Simulation summary

When layered hexagonal MgMoN2 is calculated with the study of doping limits (r²SCAN, against HSE06's band edges), the p-type doping limit above the valence-band top is -2.24 eV and the n-type doping limit below the conduction-band bottom is -0.33 eV.

We ran r²SCAN on Ba4Sr3Y5Al3SiO18N2 (Pm) and found that its net moment is 0.00 μB per atom.

We ran r²SCAN on the (510) surface of Co3Sn4 (C2/m) and found that its surface energy is 1.08 J/m².

We ran r²SCAN on Ta3Au2N2 (P6_3/mmc) and found that its cohesive energy is 6.39 eV/atom and its states at Fermi level is 0.639 per eV per atom.

When TiMnAl (P4_122) is calculated with r²SCAN, the density is 4.70 g/cm³, the energy above competing phases is 36 meV/atom, the cohesive energy is 4.16 eV/atom and the states at Fermi level is 0.68 per eV per atom.

When K2ThRu4Si2P2 (I4/mmm) is calculated with r²SCAN+rVV10, the energy of formation is -0.78 eV per atom.

We ran HSE06 on CdGeN2 (Pna2_1) and found that its calculated least direct gap is 2.28 eV and its calculated band gap with spin-orbit coupling is 2.28 eV.

We ran HSE06 with spin-orbit coupling where it matters, at 300 K on Be4ZrN4 (P4/nbm) and found that its density-of-states mass of the holes in HSE06 is 1.93 mₑ.